{"compound": "Cs3K (10-10)", "space_group": "#194", "method": "r2SCAN+rVV10", "workfunction [eV]": 2.05}
{"compound": "manganese bismuth selenide", "space_group": "#12", "method": "r2SCAN+rVV10", "energy separation to the next conduction band at the CBM [eV]": 0.28, "minimum energy spacing between the highest and second-highest valence bands near the band edge [eV]": 0.11, "minimum eigenvalue of the hole effective-mass tensor [m0]": 0.50, "mh* along the heaviest direction [m0]": 0.90, "depth of the highest opposite-spin valence state below the valence band maximum [eV]": 0.00, "energy separation between the highest and second-highest valence bands at the VBM k-point [eV]": 0.20}
{"compound": "Li2SnI6", "space_group": "#162", "method": "the RPA on parting layers (on PBEsol's orbitals, with r2SCAN+rVV10's spacing and relaxation)", "RPA interlayer binding energy [meV/Å^2]": 10.6}
{"compound": "Ti2PbC MAX phase (10-12)", "method": "r2SCAN+rVV10", "workfunction [eV]": 3.46}